First-principles data

Q: What does PBEsol + Landauer transport give for Mg at the Σ3(111)[1-10] coherent twin boundary in fcc Al (substituting for Al, 2.89 solute atoms per nm²) (remark: the same calculation in r2SCAN missed its lab check on pure metals' clean boundaries; the solute hardly binds there; the solute's site lies off the boundary plane; may not be converged)?
A: The specific resistance added to the clean boundary's is 0.018 fΩ m², the specific resistance is 0.149 fΩ m², the mean electron reflection probability is 18.0 % and the Landauer conductance per area is 1.207 ×10¹⁵ S/m².

Q: What does RPBE ΔSCF on r2SCAN+rVV10 geometries give for a surface Ta atom (bonded to 10 Ta, and to 2 C and Mg of the adsorbate; 0.3 Å above the adsorbate-free surface's top heavy atom; one of 3 alike) beside reacted MgCp2 (split into C10H8Mg (on Ta) and 2 × H (on Ta)) on bare Ta(110) (coverage 0.81 per nm²) (remark: its lab check passed, but had no case like this; other products may be lower)?
A: The core-level Ta 4f7/2 binding energy (from the Fermi level, calibrated to one measured line) is 22.17 eV and the core-level Ta 4f7/2 binding-energy shift (relative to the substrate's own line) is 0.61 eV.

Q: What does r2SCAN on HSE06 geometries give for Sr on Hf's site next to Zr on Hf's site in monoclinic HfO2 (P21/c) (charge -1, spin 1/2, about C1 symmetry, nucleus: Hf with 7 O at 2.04 to 2.21 Å, 3.09 Å from the atom with the most spin) (remark: the isotropic part lacks core polarization)?
A: The isotropic ¹⁷⁷Hf hyperfine coupling a is -7.20 MHz and the axial ¹⁷⁷Hf hyperfine coupling b (A∥ = a + 2b) is -0.33 MHz.

Q: What does rev-vdW-DF2 give for Ga2SeTe (GaSe structure) bilayer, AbbA BccB, layers ordered Te-Ga-Ga-Se then Se-Ga-Ga-Te going up (sites lettered from the bottom, anions in capitals) (remark: not checked against measurements; sensitive to the choice of valence shells)?
A: The interlayer spacing between the facing atomic planes is 3.131 Å.